First-principles data

formula; space group; system; theory; result
6R-calcium digermanide; R3̄m; -; r²SCAN; "density 4.39 g/cm³; energy above competing phases -52 meV/atom; cohesive energy 3.84 eV/atom; states at Fermi level 0.11 per eV per atom"
Na₂Ca₃V₂F₁₂; C2/m; -; r²SCAN+U; volume 13.8 Å³/atom
Bi2FeAlO6; R3; -; r²SCAN+U; magnetic moment 0.00 μB/atom
LaFeCoB₂; I4̄m2; -; r²SCAN; "density 6.83 g/cm³; energy above competing phases 67 meV/atom; cohesive energy 5.47 eV/atom; states at Fermi level 0.31 per eV per atom"
KIr₂SnSb; P4/nmm; -; r²SCAN; bulk modulus 38 GPa
BaAgGe₃; I4mm; -; r²SCAN; "density 6.67 g/cm³; energy above competing phases 46 meV/atom; cohesive energy 3.65 eV/atom; states at Fermi level 0.22 per eV per atom"
CuHgPS₄; I4̄; -; r²SCAN; electronic permittivity by r2SCAN 7.93
LiMn2CuAs2; P4222; -; r²SCAN; volume 17.0 Å³/atom
BeV2O2F2; I41md; -; r²SCAN+U; magnetic moment 0.00 μB/atom
Rb₂AgTaSe₄; Fddd; -; GGA-PBE; volume 47.8 Å³/atom
BaCo₂Al₉; P6/mmm; -; r²SCAN; volume 17.7 Å³/atom
Sc₂CoNiGa₂; P2₁/m; spin-paired calculation; GGA-PBE; "shear modulus 37 GPa; Young's modulus 101 GPa"